Q: What does AM05 give for Cu2AlGaTe4 (Pc) (remark: doubtful: it includes the strain energy of another functional's geometry)?
A: The ΔE_f is -0.19 eV per atom.

Task: estimate the PBEsol0 result for trigonal InGa5AsSb5 (P3m1, no. 156) (uniaxial [0001] strain of -1.2%).
Answer: calculated min. direct gap 1.099 eV